Computed values

Formula & Symmetry & Method & Theoretical fundamental gap including spin–orbit effects [eV] \\
\hline
In$_7$AlAs$_8$ & C2, monoclinic & HSE06 & 0.59 \\